Simulation summary

terbium orthophosphate (I41/amd, tetragonal), calcium dopant on a terbium site (CaTb) / r2SCAN with HSE06 band edges (remark: further charges may be stable) / zero-phonon line (ZPL) for electron capture at q = 0: 6.67 eV / dFC (electron capture, initial charge state 0): 1.29 eV / ⟨ħω⟩ (e⁻ capture, initial q = 0): 76 meV / lower bound on the Huang–Rhys factor S for electron capture in charge state 0: 16.9 / classical electron capture barrier ΔEb (initial charge 0): 5.58 eV / peak photon energy emitted if electron capture by the 0 charge state is radiative: 5.37 eV
RbZn4B3O9 (P2/c, monoclinic), zinc interstitial (Zn_i) / r2SCAN with HSE06 band edges (remark: further charges may be stable) / ZPL (h⁺ capture at q = 0): 3.12 eV / lattice reorganization energy λ (h⁺ capture, initial q = 0): 1.73 eV / mean phonon energy ħω for hole capture at q = 0: 46 meV / classical barrier ΔEb for non-radiative hole capture in the 0 charge state: 0.28 eV / photoluminescence peak energy for radiative recombination of a valence-band hole with the defect in charge state 0: 1.39 eV / FWHM at room temperature of the luminescence from hole capture by a centre of charge 0: 0.79 eV
La3YO6 (R-3), interstitial Y / r2SCAN with HSE06 band edges (remark: further charges may be stable) / ZPL (h⁺ capture at q = +2): 3.99 eV / lattice reorganization energy λ (h⁺ capture, initial q = +2): 0.91 eV / mean phonon energy ħω for hole capture at q = +2: 43 meV / lower-bound Huang-Rhys factor for capture of a hole by the defect with charge +2: 21.0 / classical barrier ΔEb for non-radiative hole capture in the +2 charge state: 2.62 eV / photoluminescence peak energy for radiative recombination of a valence-band hole with the defect in charge state +2: 3.08 eV
BeHgS2 (Pna21, orthorhombic), missing sulfur atom (VS), site 4a at 0.11 0.16 0.6 / r2SCAN with HSE06 band edges (remark: further charges may be stable) / ZPL (h⁺ capture at q = -2): 2.39 eV / lattice reorganization energy λ (h⁺ capture, initial q = -2): 0.63 eV / mean phonon energy ħω for hole capture at q = -2: 27 meV / classical barrier ΔEb for non-radiative hole capture in the -2 charge state: 1.22 eV / photoluminescence peak energy for radiative recombination of a valence-band hole with the defect in charge state -2: 1.76 eV / FWHM at room temperature of the luminescence from hole capture by a centre of charge -2: 0.45 eV
Cu4KAsS4 (P21, monoclinic), barium dopant on a potassium site (BaK) / r2SCAN with HSE06 band edges (remark: further charges may be stable) / ZPL (h⁺ capture at q = -1): 1.64 eV / lattice reorganization energy λ (h⁺ capture, initial q = -1): 0.31 eV / mean phonon energy ħω for hole capture at q = -1: 16 meV / lower-bound Huang-Rhys factor for capture of a hole by the defect with charge -1: 19.5 / classical barrier ΔEb for non-radiative hole capture in the -1 charge state: 1.42 eV / photoluminescence peak energy for radiative recombination of a valence-band hole with the defect in charge state -1: 1.33 eV
InBiBa2S5 (Cmc21, orthorhombic), tin dopant on a bismuth site (SnBi) / r2SCAN+rVV10 with HSE06 band edges (remark: further charges may be stable) / ZPL (h⁺ capture at q = -1): 1.28 eV / lattice reorganization energy λ (h⁺ capture, initial q = -1): 0.58 eV / mean phonon energy ħω for hole capture at q = -1: 25 meV / lower-bound Huang-Rhys factor for capture of a hole by the defect with charge -1: 22.8 / classical barrier ΔEb for non-radiative hole capture in the -1 charge state: 0.22 eV / photoluminescence peak energy for radiative recombination of a valence-band hole with the defect in charge state -1: 0.71 eV
tetragonal rutile stannic oxide, nickel dopant on a tin site (NiSn) / HSE06 / zero-phonon line (ZPL) for electron capture at q = 0: 1.52 eV / dFC (electron capture, initial charge state 0): 0.93 eV / ⟨ħω⟩ (e⁻ capture, initial q = 0): 75 meV / lower bound on the Huang–Rhys factor S for electron capture in charge state 0: 12.4 / classical electron capture barrier ΔEb (initial charge 0): 0.09 eV
zinc-blende MgSe (F-43m), Zn on Mg's site / r2SCAN+rVV10 with HSE06 band edges / zero-phonon line (ZPL) for electron capture at q = +1: 3.48 eV / dFC (electron capture, initial charge state +1): 0.50 eV / ⟨ħω⟩ (e⁻ capture, initial q = +1): 29 meV / lower bound on the Huang–Rhys factor S for electron capture in charge state +1: 17.3 / classical electron capture barrier ΔEb (initial charge +1): 4.38 eV / peak photon energy emitted if electron capture by the +1 charge state is radiative: 2.97 eV
Sr4SeS3 (C2/m), Li on Sr's site, site 4i at 0.37 0 0.13 / r2SCAN+rVV10 with HSE06 band edges (remark: further charges may be stable) / zero-phonon line (ZPL) for electron capture at q = 0: 2.66 eV / dFC (electron capture, initial charge state 0): 0.54 eV / ⟨ħω⟩ (e⁻ capture, initial q = 0): 24 meV / lower bound on the Huang–Rhys factor S for electron capture in charge state 0: 22.8 / classical electron capture barrier ΔEb (initial charge 0): 2.07 eV / peak photon energy emitted if electron capture by the 0 charge state is radiative: 2.12 eV
disilicon dinitride oxide (Cmc21, orthorhombic), interstitial titanium (Ti_i) / HSE06 / ZPL (h⁺ capture at q = +1): 3.72 eV / lattice reorganization energy λ (h⁺ capture, initial q = +1): 0.80 eV / mean phonon energy ħω for hole capture at q = +1: 81 meV / lower-bound Huang-Rhys factor for capture of a hole by the defect with charge +1: 9.9 / classical barrier ΔEb for non-radiative hole capture in the +1 charge state: 2.65 eV / photoluminescence peak energy for radiative recombination of a valence-band hole with the defect in charge state +1: 2.92 eV
alpha-V2O5 (Pmmn), Si on V's site / HSE06 (remark: further charges may be stable) / ZPL (h⁺ capture at q = -1): 2.16 eV / lattice reorganization energy λ (h⁺ capture, initial q = -1): 1.41 eV / mean phonon energy ħω for hole capture at q = -1: 65 meV / lower-bound Huang-Rhys factor for capture of a hole by the defect with charge -1: 21.7 / classical barrier ΔEb for non-radiative hole capture in the -1 charge state: 0.10 eV
coesite (silicon dioxide), arsenic dopant on a silicon site (AsSi), site 8f at 0.22 0.41 0.46 / r2SCAN with HSE06 band edges / ZPL (h⁺ capture at q = 0): 4.27 eV / lattice reorganization energy λ (h⁺ capture, initial q = 0): 2.50 eV / mean phonon energy ħω for hole capture at q = 0: 65 meV / lower-bound Huang-Rhys factor for capture of a hole by the defect with charge 0: 38.7 / classical barrier ΔEb for non-radiative hole capture in the 0 charge state: 0.31 eV / photoluminescence peak energy for radiative recombination of a valence-band hole with the defect in charge state 0: 1.76 eV